Compound & Space group & Case & Theory & Remark & Result \\
\hline
ferroelectric LiNbO3 & R3c & interstitial H & HSE & a lower state may be missing; the host's gap is unsure; not checked against measurements & ε(+1/0) − E_v 4.51 eV; E_c − ε(+1/0) 0.72 eV \\
the aqueous equilibrium [SiF(OH)3] + H2O ⇌ [SiF(OH)4]⁻ + H⁺ & - & - & PBE0-D3(BJ)/SMD//B3LYP-D4 with no outer waters and a literature proton hydration energy & the same calculation in ωB97M-V/SMD missed its lab check; the method's mean absolute error on like measurements is 4.1 log units & pKa value at 25 °C 12.3 \\
reaction Ru(EtCp)(dmpd)* → Ru(cyclo[C(CHCH3)CHCHCHCH])(dmpd)* + H* on Ru(0001) precovered with 0.6 dmpd per nm² & - & 1.59 nm² cell, dmpd: 2,4-dimethylpentadienyl & optB88-vdW//rev-vdW-DF2 & the same calculation in rev-vdW-DF2 missed its lab check on clean surfaces' barriers; it binds differently on the clean surface & change in transition-state energy from the clean surface, with both energies relative to the gas 0.21 eV \\
the gas-phase dissociative ionization e⁻ + NbOF → NbF + O⁺ + 2 e⁻ & - & - & B2GP-PLYP-D3(BJ)//ωB97X-D3(BJ) & not checked against measurements & thermochemical onset at 0 K 21.35 eV \\
layered hexagonal Al0.83Sc0.17N doped with 8.33 cat% La, held flat & - & zero stress, one Al36Sc8La4N48 special quasirandom structure (SQS) & DFT-LDA & not checked against measurements & a-axis length 3.434 Å; cell parameter c 4.285 Å \\
M-phase (P21/c) HfO2 (001) film with 6 layers of metal ions and vacuum on both sides & - & after adsorption of 2 NH3 per 26 Å² on each of the two surfaces & one-shot HSE06 on r²SCAN+rVV10 orbitals and geometries & not checked against measurements; sensitive to the arrangement of H; the k-mesh can miss a band edge & electron affinity measured from the bulk E_C to the mean of the two surface vacuum levels -0.47 eV \\
amorphous In-Zn-O with In:Zn = 1:1 & - & O atom (bonded to 1 In and 3 Zn; 3.87 Å from the defect) at interstitial H (charge -1; as a hydroxyl; nearest metals In at 2.6 Å, In at 2.6 Å, Zn at 2.7 Å, In at 2.7 Å and Zn at 2.7 Å) & r²SCAN & not checked against measurements; a learned potential made the glass; the structure isn't a minimum in HSE06; it may ionize in a larger cell; metals trap two of the electrons, and in HSE06 such forms are almost never as stable as charge +1; includes a lasting rearrangement of the glass; without the cell's charged background, about 0.2 eV higher per unit of positive charge; with the core hole its sign may differ & O 1s binding energy shift without final-state effects, relative to the O average in the defect-free film -0.28 eV; initial-state oxygen 1s core-electron binding energy minus that of the same atom without the defect -0.46 eV \\
a-InGaZnO (In:Ga:Zn = 1:1:2) & - & Zn atom (bonded to 3 O; to 4 O without the defect; 1.82 Å from the defect) at an O vacancy (charge 0; the missing O was bonded to 3 In and 1 Zn; nearest metals In at 1.8 Å, Zn at 1.8 Å, In at 2.2 Å, In at 2.9 Å and Zn at 3.7 Å) & r²SCAN & such values missed their lab check; a learned potential made the glass & ⁶⁷Zn NQCC (C_Q) -16.1 MHz; η (EFG) 0.65 \\
α-quartz silica & P3221, No. 154 & C at the O position, charge -2, atom: C with 3 Si at 1.75 to 1.78 Å, part of the defect & HSE06 ΔSCF on r²SCAN geometries & such values missed their lab check & C 1s BE shift referenced to the carbon-on-silicon defect with charge 0 -12.51 eV \\
silicon & - & substitutional Mg atom, charge -1, spin 1/2, about C3v symmetry, nucleus: Si with 4 Si at 2.32 to 2.36 Å, 2.32 Å from the atom with the most spin, mean of 3 alike & DD-PBE0 on HSE06 geometries & - & integrated spin magnetization in the atom's Voronoi volume 0.022 electrons \\
gaseous MoI3 & - & - & ωB97X-D3(BJ) & - & dipole moment μ 0.00 D \\
one Xe atom on free-standing monolayer h-BN with a four-atom hole (one N and its three neighbours) whose 6 rim atoms are replaced by O & - & - & transition-state theory on HSE06-D3(BJ) on r²SCAN+rVV10 geometries & not checked against measurements; rough, by a factor of ten or more; no tunnelling & log10(k/s⁻¹) for crossing the permeation barrier, per pore, from the gas at 1 bar and 25 °C -48.8; log10(k/s⁻¹) for crossing the permeation barrier, per pore, from the gas at 1 bar and 400 °C -18.5 \\